{"formula": "Ca3La3Pb2", "sg": "R-3m", "case": "1 + 1 superlattice", "xc": "PET-MAD-S 1.6 (machine-learned potential)", "VRH shear modulus G [GPa]": 18.42, "aggregate Young's modulus Y (VRH) [GPa]": 47.19, "polycrystalline Poisson's ratio ν (Hill average)": 0.281, "speed of sound (longitudinal, polycrystalline) [km s⁻¹]": 3.166, "transverse acoustic velocity v_T in polycrystalline form [km s⁻¹]": 1.747, "Debye temperature (elastic) [K]": 181.2}
{"formula": "Ta4GeSi7", "sg": "Imm2", "xc": "SevenNet-l3i5 (machine-learned potential)", "VRH shear modulus G [GPa]": 86.61, "aggregate Young's modulus Y (VRH) [GPa]": 231.9, "frequency of the highest optical mode at Γ in the computed cell [cm⁻¹]": 422.6, "polycrystalline Poisson's ratio ν (Hill average)": 0.339, "speed of sound (longitudinal, polycrystalline) [km s⁻¹]": 6.160, "transverse acoustic velocity v_T in polycrystalline form [km s⁻¹]": 3.044}
{"formula": "Pb3CdTe2Se2", "sg": "P2_1/m", "case": "2 + 2 superlattice", "xc": "GFN1-xTB (tight binding)", "VRH shear modulus G [GPa]": 27.22, "aggregate Young's modulus Y (VRH) [GPa]": 72.51, "polycrystalline Poisson's ratio ν (Hill average)": 0.332, "speed of sound (longitudinal, polycrystalline) [km s⁻¹]": 3.542, "transverse acoustic velocity v_T in polycrystalline form [km s⁻¹]": 1.777, "Debye temperature (elastic) [K]": 196.3}
{"formula": "Cd3ZnS2TeSe", "sg": "Pm", "case": "1 + 1 superlattice", "xc": "PET-MAD-S 1.6 (machine-learned potential)", "VRH shear modulus G [GPa]": 17.27, "aggregate Young's modulus Y (VRH) [GPa]": 46.56, "frequency of the highest optical mode at Γ in the computed cell [cm⁻¹]": 272.2, "polycrystalline Poisson's ratio ν (Hill average)": 0.348, "speed of sound (longitudinal, polycrystalline) [km s⁻¹]": 3.780, "transverse acoustic velocity v_T in polycrystalline form [km s⁻¹]": 1.823}
{"formula": "K2SnGeSb2", "sg": "P3m1", "case": "1 + 1 superlattice", "xc": "DFT-LDA", "VRH shear modulus G [GPa]": 16.31, "aggregate Young's modulus Y (VRH) [GPa]": 41.03, "frequency of the highest optical mode at Γ in the computed cell [cm⁻¹]": 206.0, "polycrystalline Poisson's ratio ν (Hill average)": 0.258, "speed of sound (longitudinal, polycrystalline) [km s⁻¹]": 3.377, "transverse acoustic velocity v_T in polycrystalline form [km s⁻¹]": 1.929}
{"formula": "MoAlN2", "sg": "P3m1", "xc": "SevenNet-l3i5 (machine-learned potential)", "VRH shear modulus G [GPa]": 58.18, "aggregate Young's modulus Y (VRH) [GPa]": 160.4, "elastic modulus C11 [GPa]": 296.1, "elastic modulus C12 [GPa]": 158.4, "elastic modulus C13 [GPa]": 173.5, "elastic modulus C33 [GPa]": 405.8}
{"formula": "Mg2ZnAs2", "sg": "P-4m2", "xc": "PET-OMat-S (machine-learned potential)", "VRH shear modulus G [GPa]": 34.16, "aggregate Young's modulus Y (VRH) [GPa]": 86.31, "elastic modulus C11 [GPa]": 122.5, "elastic modulus C12 [GPa]": 26.07, "elastic modulus C13 [GPa]": 38.00, "elastic modulus C33 [GPa]": 98.94}
{"formula": "Hg2Zn2SeSTe2", "sg": "P3m1", "case": "1 + 1 superlattice", "xc": "SevenNet-0 (machine-learned potential)", "VRH shear modulus G [GPa]": 12.82, "aggregate Young's modulus Y (VRH) [GPa]": 35.00, "elastic modulus C11 [GPa]": 60.03, "elastic modulus C12 [GPa]": 36.59, "elastic modulus C13 [GPa]": 31.47, "elastic modulus C33 [GPa]": 70.90}
{"formula": "GeSSe", "sg": "P3m1", "xc": "r²SCAN+D3(BJ)", "VRH shear modulus G [GPa]": 24.65, "aggregate Young's modulus Y (VRH) [GPa]": 61.20, "elastic modulus C11 [GPa]": 150.6, "elastic modulus C12 [GPa]": 42.83, "elastic modulus C13 [GPa]": 10.68, "elastic modulus C33 [GPa]": 31.72}
{"formula": "CoPt2Cu3", "sg": "P3m1", "xc": "MACE-MPA-0 (machine-learned potential)", "VRH shear modulus G [GPa]": 70.54, "aggregate Young's modulus Y (VRH) [GPa]": 187.5, "elastic modulus C11 [GPa]": 311.1, "elastic modulus C12 [GPa]": 138.5, "elastic modulus C13 [GPa]": 113.2, "elastic modulus C33 [GPa]": 297.9}
{"formula": "Y2TaNbO8", "sg": "P2", "case": "1 + 1 superlattice", "xc": "MACE-MPA-0 (machine-learned potential)", "VRH shear modulus G [GPa]": 61.54, "aggregate Young's modulus Y (VRH) [GPa]": 160.7, "frequency of the highest optical mode at Γ in the computed cell [cm⁻¹]": 766.2, "polycrystalline Poisson's ratio ν (Hill average)": 0.306, "speed of sound (longitudinal, polycrystalline) [km s⁻¹]": 5.905, "transverse acoustic velocity v_T in polycrystalline form [km s⁻¹]": 3.124}
{"formula": "Mg2Cu2SnSb", "sg": "Pmn2_1", "case": "2 + 2 superlattice", "xc": "PET-OMat-S (machine-learned potential)", "VRH shear modulus G [GPa]": 33.46, "aggregate Young's modulus Y (VRH) [GPa]": 86.29, "polycrystalline Poisson's ratio ν (Hill average)": 0.289, "speed of sound (longitudinal, polycrystalline) [km s⁻¹]": 4.441, "transverse acoustic velocity v_T in polycrystalline form [km s⁻¹]": 2.417, "Debye temperature (elastic) [K]": 295.2}
{"formula": "AuCuPd", "sg": "P2/c", "case": "2 + 2 superlattice", "xc": "EAM (force field)", "VRH shear modulus G [GPa]": 37.31, "aggregate Young's modulus Y (VRH) [GPa]": 104.0}
{"formula": "Nb6IrAu", "sg": "P-4m2", "case": "2 + 2 superlattice", "xc": "PET-MAD-S 1.6 (machine-learned potential)", "VRH shear modulus G [GPa]": 48.69, "aggregate Young's modulus Y (VRH) [GPa]": 133.2}
{"formula": "Ga2SbAs", "sg": "P-4m2", "case": "2 + 2 superlattice", "xc": "PET-OMAD-S (machine-learned potential)", "VRH shear modulus G [GPa]": 30.59, "aggregate Young's modulus Y (VRH) [GPa]": 77.48, "polycrystalline Poisson's ratio ν (Hill average)": 0.266, "empirical-model Hv [GPa]": 4.619, "speed of sound (longitudinal, polycrystalline) [km s⁻¹]": 4.191, "transverse acoustic velocity v_T in polycrystalline form [km s⁻¹]": 2.365}
{"formula": "RuRhCoNi", "sg": "Pm", "case": "1 + 1 superlattice", "xc": "PET-OMat-S (machine-learned potential)", "VRH shear modulus G [GPa]": 104.9, "aggregate Young's modulus Y (VRH) [GPa]": 271.6, "polycrystalline Poisson's ratio ν (Hill average)": 0.294, "speed of sound (longitudinal, polycrystalline) [km s⁻¹]": 5.832, "transverse acoustic velocity v_T in polycrystalline form [km s⁻¹]": 3.148, "Debye temperature (elastic) [K]": 449.5}
{"formula": "calcium hydride (CaH2)", "sg": "Fm-3m", "xc": "GGA-PBEsol", "remark": "doubtful", "VRH shear modulus G [GPa]": 32.47, "aggregate Young's modulus Y (VRH) [GPa]": 78.98, "elastic modulus C11 [GPa]": 94.03, "elastic modulus C12 [GPa]": 22.55, "elastic modulus C44 [GPa]": 30.46, "polycrystalline Poisson's ratio ν (Hill average)": 0.216}
{"formula": "SrNaInHg", "sg": "P4/mmm", "case": "2 + 2 superlattice", "xc": "PET-OMat-S (machine-learned potential)", "VRH shear modulus G [GPa]": 7.30, "aggregate Young's modulus Y (VRH) [GPa]": 19.72, "polycrystalline Poisson's ratio ν (Hill average)": 0.351, "speed of sound (longitudinal, polycrystalline) [km s⁻¹]": 2.328, "transverse acoustic velocity v_T in polycrystalline form [km s⁻¹]": 1.115, "Debye temperature (elastic) [K]": 120.0}
{"formula": "Ga3AlN2SbP", "sg": "Cm", "case": "1 + 1 superlattice", "xc": "MACE-MPA-0 (machine-learned potential)", "VRH shear modulus G [GPa]": 23.06, "aggregate Young's modulus Y (VRH) [GPa]": 59.39, "frequency of the highest optical mode at Γ in the computed cell [cm⁻¹]": 690.9, "polycrystalline Poisson's ratio ν (Hill average)": 0.288, "speed of sound (longitudinal, polycrystalline) [km s⁻¹]": 4.056, "transverse acoustic velocity v_T in polycrystalline form [km s⁻¹]": 2.213}
{"formula": "SnPbSTe", "sg": "Pm", "case": "1 + 1 superlattice", "xc": "MACE-MPA-0 (machine-learned potential)", "VRH shear modulus G [GPa]": 11.23, "aggregate Young's modulus Y (VRH) [GPa]": 29.17, "frequency of the highest optical mode at Γ in the computed cell [cm⁻¹]": 178.1, "polycrystalline Poisson's ratio ν (Hill average)": 0.298, "speed of sound (longitudinal, polycrystalline) [km s⁻¹]": 2.510, "transverse acoustic velocity v_T in polycrystalline form [km s⁻¹]": 1.346}
{"formula": "Pd2SiGe", "sg": "P2_1/c", "case": "2 + 2 superlattice", "xc": "PET-OMAD-S (machine-learned potential)", "VRH shear modulus G [GPa]": 50.88, "aggregate Young's modulus Y (VRH) [GPa]": 136.7, "polycrystalline Poisson's ratio ν (Hill average)": 0.344, "speed of sound (longitudinal, polycrystalline) [km s⁻¹]": 4.984, "transverse acoustic velocity v_T in polycrystalline form [km s⁻¹]": 2.434, "Debye temperature (elastic) [K]": 328.9}
{"formula": "AlZnFe2Co4", "sg": "P4/mmm", "case": "1 + 1 superlattice", "xc": "SevenNet-0 (machine-learned potential)", "VRH shear modulus G [GPa]": 68.60, "aggregate Young's modulus Y (VRH) [GPa]": 183.2, "elastic modulus C11 [GPa]": 316.2, "elastic modulus C12 [GPa]": 96.13, "elastic modulus C13 [GPa]": 160.1, "elastic modulus C33 [GPa]": 209.0}
{"formula": "La2MnCoSiGe", "sg": "Pm", "case": "2 + 2 superlattice", "xc": "SevenNet-l3i5 (machine-learned potential)", "VRH shear modulus G [GPa]": 21.63, "aggregate Young's modulus Y (VRH) [GPa]": 57.25}
{"formula": "Pb2Sn2TeSSe2", "sg": "P4/mmm", "case": "1 + 1 superlattice", "xc": "rev-vdW-DF2", "VRH shear modulus G [GPa]": 26.48, "aggregate Young's modulus Y (VRH) [GPa]": 66.68, "elastic modulus C11 [GPa]": 80.15, "elastic modulus C12 [GPa]": 49.23, "elastic modulus C13 [GPa]": 10.30, "elastic modulus C33 [GPa]": 115.3}